{"compound": "initially bare Cu(111), then modified (added S: 1.5 per nm²)", "system": "recoil ejection of CuS from the surface, kick along the outward normal to the group CuS as a whole with ligands that it shared with its neighbours, which has 9 Cu-Cu and 2 S-Cu bonds to the surface and whose Cu lies 1.60 Å below the highest atom, 0.66 nm² cell at 0 K, one trajectory after a recoil of 9.019 eV", "method": "r2SCAN molecular dynamics", "restoring force on the CuS group at t = 13.61 fs [eV/Å]": 2.57, "restoring force on the CuS group at t = 26.54 fs [eV/Å]": 2.93, "restoring force on the CuS group at t = 39.99 fs [eV/Å]": 2.61, "restoring force on the CuS group at t = 57.45 fs [eV/Å]": 2.14, "restoring force on the CuS group at t = 74.33 fs [eV/Å]": 1.89, "restoring force on the CuS group at t = 95.02 fs [eV/Å]": 1.10}